DFT-r2SCAN gives InNbO4 [P2/c] a hole polaron binding energy (Fröhlich model) of 239 meV and an electron Fröhlich polaron binding energy of 181 meV. DFT-r2SCAN gives rhombohedral InMg2BiO6 [R3] a hole polaron binding energy (Fröhlich model) of 246 meV and an electron Fröhlich polaron binding energy of 77 meV. DFT-r2SCAN gives tetragonal CdMgSi2As4 [I-4] a hole polaron binding energy (Fröhlich model) of 7 meV and an electron Fröhlich polaron binding energy of 6 meV. DFT-r2SCAN gives 2H-WSe2 [P63/mmc] a hole polaron binding energy (Fröhlich model) of 1 meV and an electron Fröhlich polaron binding energy of 0.4 meV. DFT-r2SCAN gives tetragonal CdHg2MgSe4 [I-42m] a hole polaron binding energy (Fröhlich model) of 22 meV and an electron Fröhlich polaron binding energy of 9 meV. DFT-r2SCAN gives 4H-ZnS [P63mc] a hole polaron binding energy (Fröhlich model) of 48 meV and an electron Fröhlich polaron binding energy of 22 meV. DFT-r2SCAN gives Ag2BeGeS4 [I-4] a hole polaron binding energy (Fröhlich model) of 35 meV and an electron Fröhlich polaron binding energy of 17 meV. DFT-r2SCAN gives monoclinic BiO2 [C2/c] a hole polaron binding energy (Fröhlich model) of 170 meV and an electron Fröhlich polaron binding energy of 92 meV. DFT-r2SCAN gives trigonal PdNa2C2 [P-3m1] a hole polaron binding energy (Fröhlich model) of 46 meV and an electron Fröhlich polaron binding energy of 18 meV. DFT-r2SCAN gives monoclinic Al2Ag2Te3Se [C2] a hole polaron binding energy (Fröhlich model) of 13 meV and an electron Fröhlich polaron binding energy of 8 meV. DFT-r2SCAN predicts that LiNbO3-type ZnSnO3 [R3c] has a hole polaron binding energy (Fröhlich model) of 290 meV and an electron Fröhlich polaron binding energy of 74 meV. DFT-r2SCAN gives zincblende GeSi a hole polaron binding energy (Fröhlich model) of 0.0 meV and an electron Fröhlich polaron binding energy of 0.0 meV. DFT-r2SCAN predicts that BaSbF5 [Pbcm] has a hole polaron binding energy (Fröhlich model) of 347 meV and an electron Fröhlich polaron binding energy of 182 meV. DFT-r2SCAN predicts that corundum-type Ga2O3 has a hole polaron binding energy (Fröhlich model) of 270 meV and an electron Fröhlich polaron binding energy of 93 meV. DFT-r2SCAN gives tetragonal SnBeP2 [I-42d] a hole polaron binding energy (Fröhlich model) of 8 meV and an electron Fröhlich polaron binding energy of 9 meV. DFT-r2SCAN gives rhombohedral NbLi7O6 [R3] a hole polaron binding energy (Fröhlich model) of 367 meV and an electron Fröhlich polaron binding energy of 498 meV. DFT-r2SCAN predicts that TlDyP2Se6 [P21] has a hole polaron binding energy (Fröhlich model) of 26 meV and an electron Fröhlich polaron binding energy of 30 meV. DFT-r2SCAN gives wurtzite SiC a hole polaron binding energy (Fröhlich model) of 69 meV and an electron Fröhlich polaron binding energy of 40 meV. DFT-r2SCAN gives Y2SiO5 [P21/c] a hole polaron binding energy (Fröhlich model) of 437 meV and an electron Fröhlich polaron binding energy of 234 meV. DFT-r2SCAN gives FeSi-type RuSi a hole polaron binding energy (Fröhlich model) of 9 meV and an electron Fröhlich polaron binding energy of 11 meV. DFT-r2SCAN predicts that 1T-ZrS2 [P-3m1] has a hole polaron binding energy (Fröhlich model) of 69 meV and an electron Fröhlich polaron binding energy of 56 meV. DFT-r2SCAN gives M'-type TaYO4 a hole polaron binding energy (Fröhlich model) of 262 meV and an electron Fröhlich polaron binding energy of 234 meV. DFT-r2SCAN predicts that LiInS2 [Pna21] has a hole polaron binding energy (Fröhlich model) of 77 meV and an electron Fröhlich polaron binding energy of 38 meV. DFT-r2SCAN predicts that 2H-YCuO2 [P63/mmc] has a hole polaron binding energy (Fröhlich model) of 225 meV and an electron Fröhlich polaron binding energy of 95 meV.